First-principles data

C (Fd-3m), H_i-Mg_C complex, ground-state structure at each charge state q by hybrid DFT (HSE06) (remark: the spin is unsure) -> hydrostatic strain-induced shift in formation energy for charge state q = +1 at ΔV/V = -1.5%, with EF at the valence band maximum 576 meV, hydrostatic strain-induced shift in formation energy for charge state q = +1 at ΔV/V = +1.5%, with EF at the valence band maximum -566 meV, strain-induced change in formation energy of the defect in charge state +1 with the Fermi level at the valence band maximum, most favourable orientation, (001) biaxial strain of +2% -1112 meV, strain-induced shift in formation energy for the lowest-energy defect orientation, uniaxial stress along [110], -1% strain, q = +1, EF = E_VBM 338 meV, strain-induced shift in formation energy for the lowest-energy defect orientation, uniaxial stress along [110], +1% strain, q = +1, EF = E_VBM -306 meV
HfO2 (Pca21), Sc on Hf's site next to a vacancy of O, in its lowest form at each charge by hybrid DFT (HSE06) (remark: the supercell may bias an open shell's anisotropy; not checked against measurements) -> formation energy relative to the unstrained crystal at -1.5% hydrostatic volume strain, defect charge 0 -19 meV, formation energy relative to the unstrained crystal at +1.5% hydrostatic volume strain, defect charge 0 11 meV, strain-induced shift in formation energy under -2% in-plane biaxial strain on (001), charge state q = 0 -131 meV, strain-induced shift in formation energy under +2% in-plane biaxial strain on (001), charge state q = 0 54 meV, ΔE^f (q = 0, σ ∥ [100], ε = -1%) -27 meV, ΔE^f (q = 0, σ ∥ [100], ε = +1%) 21 meV
monoclinic ZrO2 (P21/c), H_i-Nb_Zr complex, ground-state structure at each charge state q by hybrid DFT (HSE06) (remark: the supercell may bias an open shell's anisotropy; not checked against measurements) -> hydrostatic strain-induced shift in formation energy for charge state q = -1 at ΔV/V = -1.5%, with EF at the valence band maximum 10 meV, hydrostatic strain-induced shift in formation energy for charge state q = -1 at ΔV/V = +1.5%, with EF at the valence band maximum 13 meV, E_form(ε_biax = -2%) − E_form(ε_biax = 0), (001) plane, q = -1, EF = EV 272 meV, E_form(ε_biax = +2%) − E_form(ε_biax = 0), (001) plane, q = -1, EF = EV -183 meV, strain-induced shift in formation energy for charge state q = -1 with EF at the valence band maximum, uniaxial stress along [100], ε = -1% 52 meV, strain-induced shift in formation energy for charge state q = -1 with EF at the valence band maximum, uniaxial stress along [100], ε = +1% -54 meV
beta-Ga2O3 (C2/m), Ca on Ga's site next to interstitial Li, in its lowest form at each charge by hybrid DFT (HSE06) (remark: not checked against measurements) -> formation energy relative to the unstrained crystal at -1.5% hydrostatic volume strain, defect charge 0 315 meV, formation energy relative to the unstrained crystal at +1.5% hydrostatic volume strain, defect charge 0 -307 meV, strain-induced shift in formation energy under -2% in-plane biaxial strain on (001), charge state q = 0 791 meV, strain-induced shift in formation energy under +2% in-plane biaxial strain on (001), charge state q = 0 -762 meV, ΔE^f (q = 0, σ ∥ [100], ε = -1%) 154 meV, ΔE^f (q = 0, σ ∥ [100], ε = +1%) -155 meV
periclase (MgO), Li_Mg-B_Mg complex, ground-state structure at each charge state q by hybrid DFT (HSE06) (remark: not checked against measurements) -> formation energy relative to the unstrained crystal at -1.5% hydrostatic volume strain, defect charge 0 6 meV, formation energy relative to the unstrained crystal at +1.5% hydrostatic volume strain, defect charge 0 -16 meV, ΔEf at -2% biaxial strain in the (001) plane, lowest-energy defect orientation, q = 0 -92 meV, ΔEf at +2% biaxial strain in the (001) plane, lowest-energy defect orientation, q = 0 -96 meV, ΔE_form (-1% strain, uniaxial stress ∥ [110], q = 0, most stable orientation) -44 meV, ΔE_form (+1% strain, uniaxial stress ∥ [110], q = 0, most stable orientation) -38 meV
wurtzite GaN (P63mc), Mn_Ga-Ge_Ga complex, ground-state structure at each charge state q by hybrid DFT (HSE06) (remark: not checked against measurements) -> hydrostatic strain-induced shift in formation energy for charge state q = +1 at ΔV/V = -1.5%, with EF at the valence band maximum 8 meV, hydrostatic strain-induced shift in formation energy for charge state q = +1 at ΔV/V = +1.5%, with EF at the valence band maximum -8 meV, E_form(ε_biax = +2%) − E_form(ε_biax = 0), (001) plane, q = +1, EF = EV -72 meV, strain-induced shift in formation energy for the lowest-energy defect orientation, uniaxial stress along [100], -1% strain, q = +1, EF = E_VBM 60 meV, strain-induced shift in formation energy for the lowest-energy defect orientation, uniaxial stress along [100], +1% strain, q = +1, EF = E_VBM -8 meV
wurtzite AlN (P63mc), Li_Al-Hf_Al complex, ground-state structure at each charge state q by hybrid DFT (HSE06) (remark: not checked against measurements) -> hydrostatic strain-induced shift in formation energy for charge state q = -1 at ΔV/V = -1.5%, with EF at the valence band maximum 190 meV, hydrostatic strain-induced shift in formation energy for charge state q = -1 at ΔV/V = +1.5%, with EF at the valence band maximum -194 meV, E_form(ε_biax = -2%) − E_form(ε_biax = 0), (001) plane, q = -1, EF = EV 810 meV, E_form(ε_biax = +2%) − E_form(ε_biax = 0), (001) plane, q = -1, EF = EV -888 meV, strain-induced shift in formation energy for the lowest-energy defect orientation, uniaxial stress along [100], -1% strain, q = -1, EF = E_VBM 145 meV, strain-induced shift in formation energy for the lowest-energy defect orientation, uniaxial stress along [100], +1% strain, q = -1, EF = E_VBM -172 meV
zinc-blende InP (F-43m), Ru on In's site, in its lowest form at each charge by hybrid DFT (HSE06) (remark: the spin is unsure) -> hydrostatic strain-induced shift in formation energy for charge state q = -1 at ΔV/V = -1.5%, with EF at the valence band maximum -104 meV, hydrostatic strain-induced shift in formation energy for charge state q = -1 at ΔV/V = +1.5%, with EF at the valence band maximum 99 meV, strain-induced change in formation energy of the defect in charge state -1 with the Fermi level at the valence band maximum, most favourable orientation, (001) biaxial strain of -2% -260 meV, strain-induced change in formation energy of the defect in charge state -1 with the Fermi level at the valence band maximum, most favourable orientation, (001) biaxial strain of +2% -133 meV, strain-induced shift in formation energy for the lowest-energy defect orientation, uniaxial stress along [110], -1% strain, q = -1, EF = E_VBM -119 meV, strain-induced shift in formation energy for the lowest-energy defect orientation, uniaxial stress along [110], +1% strain, q = -1, EF = E_VBM -34 meV